Calculated properties

crystal & space group & system & method & remark & result \\
\hline
TiVMoCo & F$\bar{4}$3m, No. 216 & neutral cobalt-on-molybdenum antisite defect (Co$_{\mathrm{Mo}}$), 32-atom host supercell & PBEsol & - & near-Fermi-level density of states (DOS, window half-width ≈ 0.4 eV) 0.900 states/eV per atom; spin polarization around the Fermi energy 12.29 %; total magnetic moment per cell 2.927 μB; largest local spin magnetic moment μ$_{spin}$ 1.103 μB \\
MoSn$_2$ & I4/mcm, No. 140 & cadmium incorporated on the tin sublattice (CdSn), 1 in every 16 substituted & AM05 & - & near-Fermi-level density of states (DOS, window half-width ≈ 0.4 eV) 0.541 states/eV per atom \\
Sc$_2$Ir$_2$O$_7$ & Fd$\bar{3}$m, No. 227 & neutral oxygen-site vacancy (VO) (next to 4 Sc), 44-atom host supercell & r2SCAN & - & near-Fermi-level density of states (DOS, window half-width ≈ 0.4 eV) 0.538 states/eV per atom \\
Mo2C & Pbcn & N substituting for C, 1 in 8 & r2SCAN & - & near-Fermi-level density of states (DOS, window half-width ≈ 0.4 eV) 0.570 states/eV per atom \\
NbSnS$_2$Se$_2$ & P$\bar{3}$m1, No. 164 & bismuth incorporated on the tin sublattice (BiSn), 1 in every 4 substituted & rVV10 & - & near-Fermi-level density of states (DOS, window half-width ≈ 0.4 eV) 0.407 states/eV per atom \\
Ti$_4$NbCN$_4$ & R3m, No. 160 & - & SOGGA11 & - & near-Fermi-level density of states (DOS, window half-width ≈ 0.4 eV) 0.384 states/eV per atom \\
CrNi2Rh & P4/mmm & - & r2SCAN+rVV10 & doubtful & near-Fermi-level density of states (DOS, window half-width ≈ 0.4 eV) 1.084 states/eV per atom; spin polarization around the Fermi energy 68.34 %; largest local spin magnetic moment μ$_{spin}$ 2.843 μB \\
Ba$_2$InGa$_3$Ge$_4$ & P$\bar{4}$m2, No. 115 & - & HSE12s & - & near-Fermi-level density of states (DOS, window half-width ≈ 0.4 eV) 0.301 states/eV per atom \\
YIrO$_5$ & C2/c, No. 15 & phosphorus incorporated on the oxygen sublattice (PO) (site 1 of 3), 1 in every 20 substituted & LDA & - & near-Fermi-level density of states (DOS, window half-width ≈ 0.4 eV) 0.655 states/eV per atom \\
HfIrRhSn & I$\bar{4}$m2, No. 119 & iron incorporated on the iridium sublattice (FeIr), 12.5% Fe-doped & r2SCAN & doubtful: the average over energy may be far from the value at the Fermi level itself, and can even change the other way & near-Fermi-level density of states (DOS, window half-width ≈ 0.4 eV) 0.324 states/eV per atom \\
Y$_3$Ir$_2$In$_4$ & P$\bar{6}$, No. 174 & neutral iridium-on-yttrium antisite defect (IrY), 27-atom host supercell & r2SCAN & - & near-Fermi-level density of states (DOS, window half-width ≈ 0.4 eV) 0.495 states/eV per atom \\
Ca$_2$Cu$_4$Zn$_3$Al & P$\bar{4}$m2, No. 115 & - & r2SCAN & - & near-Fermi-level density of states (DOS, window half-width ≈ 0.4 eV) 0.416 states/eV per atom \\
rock-salt indium(II) telluride & - & - & HSE12s & doubtful: the k-mesh, or the interpolation on it, may be too coarse & near-Fermi-level density of states (DOS, window half-width ≈ 0.4 eV) 0.419 states/eV per atom \\
Zr$_6$IrSb$_2$ & P31m, No. 157 & - & PBEsol & - & near-Fermi-level density of states (DOS, window half-width ≈ 0.4 eV) 0.800 states/eV per atom \\
U2Co2Al & P4/mbm & - & PBEsol & - & near-Fermi-level density of states (DOS, window half-width ≈ 0.4 eV) 2.030 states/eV per atom \\
Y$_6$AlTe$_2$ & P$\bar{6}$2m, No. 189 & neutral interstitial yttrium (Y$_{\mathrm{i}}$), 27-atom host supercell & r2SCAN & - & near-Fermi-level density of states (DOS, window half-width ≈ 0.4 eV) 0.963 states/eV per atom \\
CaPd$_2$PAs & I4mm, No. 107 & bismuth incorporated on the arsenic sublattice (BiAs), 1 in every 9 substituted & MS1 & - & near-Fermi-level density of states (DOS, window half-width ≈ 0.4 eV) 0.396 states/eV per atom \\
Ti$_4$WAl$_2$C$_3$ & R3m, No. 160 & neutral tungsten-site vacancy (VW), 40-atom host supercell & HSE06 & - & near-Fermi-level density of states (DOS, window half-width ≈ 0.4 eV) 0.256 states/eV per atom \\
NiCu$_2$Al & P4/mmm, No. 123 & indium incorporated on the aluminum sublattice (InAl), 1 in every 8 substituted & r2SCAN & - & near-Fermi-level density of states (DOS, window half-width ≈ 0.4 eV) 0.409 states/eV per atom \\
Y2Hf2N3 & C2/m & - & PBEsol & - & near-Fermi-level density of states (DOS, window half-width ≈ 0.4 eV) 0.354 states/eV per atom \\
Y$_4$PtGa$_{12}$ & Im$\bar{3}$m, No. 229 & indium incorporated on the gallium sublattice (InGa) (12-fold site), 1 in every 24 substituted & PBEsol & - & near-Fermi-level density of states (DOS, window half-width ≈ 0.4 eV) 0.247 states/eV per atom \\
Sn$_2$AsTe & P$\bar{3}$m1, No. 164 & neutral tin-site vacancy (VSn) (next to 6 As), 36-atom host supercell & HSE12 & - & near-Fermi-level density of states (DOS, window half-width ≈ 0.4 eV) 0.366 states/eV per atom \\
Hf$_2$ZnC & P2$_1$/m, No. 11 & neutral interstitial hafnium (Hf$_{\mathrm{i}}$), 32-atom host supercell & BEEF-vdW & - & near-Fermi-level density of states (DOS, window half-width ≈ 0.4 eV) 0.392 states/eV per atom \\
TiSnTaS$_6$ & Cm, No. 8 & - & r2SCAN & - & near-Fermi-level density of states (DOS, window half-width ≈ 0.4 eV) 0.324 states/eV per atom \\